DFT results

AuAl2 (Fm-3m, #225), 0.2 atomic percent excess gold by RPBE + dilute-defect thermodynamics (remark: the same calculation in r2SCAN missed its lab check on diffusion in compounds; a lower path may exist) => total effective activation energy for diffusion by vacancy pairs (divacancies) at 300 °C, formation plus migration 4.26 eV
IrAl (Pm-3m, #221), 0.2 atomic percent excess aluminum by PBEsol + dilute-defect thermodynamics (remark: the same calculation in r2SCAN missed its lab check on diffusion in compounds; pairs of vacancies form at almost no cost in this crystal; a lower path may exist) => total effective activation energy for diffusion by vacancy pairs (divacancies) at 300 °C, formation plus migration 3.34 eV, effective activation energy for diffusion via the Al interstitial at 300 °C (formation + migration) 8.78 eV
Ti5Si3 (P63/mcm, #193), 0.2 atomic percent excess titanium by r2SCAN + dilute-defect thermodynamics (remark: this method missed its lab check on diffusion in compounds; uses lower magnetic states in which it wasn't relaxed) => total effective activation energy for diffusion perpendicular to the c axis by vacancy pairs (divacancies) at 300 °C, formation plus migration 5.96 eV
Al3V (I4/mmm, #139), D0_22 structure, 0.2 at.% excess Al by r2SCAN + dilute-defect thermodynamics (remark: this method missed its lab check on diffusion in compounds; a lower path may exist; uses lower magnetic states in which it wasn't relaxed) => total effective activation energy for diffusion perpendicular to the c axis by vacancy pairs (divacancies) at 300 °C, formation plus migration 4.09 eV, effective activation energy for V interstitial-mediated diffusion in the basal plane at 300 °C (formation + migration) 7.82 eV
Mo3Al (Pm-3n), 0.2 at.% excess Mo by RPBE + dilute-defect thermodynamics (remark: the same calculation in r2SCAN missed its lab check on diffusion in compounds; a lower path may exist) => total effective activation energy for diffusion by vacancy pairs (divacancies) at 300 °C, formation plus migration 6.75 eV
Pd2Si (P-62m, #189), 0.2 atomic percent excess palladium by PBEsol + dilute-defect thermodynamics (remark: the same calculation in r2SCAN missed its lab check on diffusion in compounds; a lower path may exist; may depend on the cell's size; the crystal distorts easily, so it may depend on the cell) => effective Ea of diffusion by the divacancy mechanism at 300 °C, c direction, sum of formation and migration energies 2.69 eV
ZrAl (Cmcm, #63), 0.2 atomic percent excess aluminum by RPBE + dilute-defect thermodynamics (remark: the same calculation in r2SCAN missed its lab check on diffusion in compounds; a lower path may exist) => effective Ea of diffusion by the divacancy mechanism at 300 °C, c direction, sum of formation and migration energies 5.02 eV